Simulation summary

Formula & Space group & Functional & Result \\
\hline
MnTaB & Pmma & r²SCAN & net spin moment with SOC 0.28 μB per formula unit \\
Mn2Ti2C3 & C2/m & r²SCAN & largest local spin moment inside an integration sphere 2.49 μ_B \\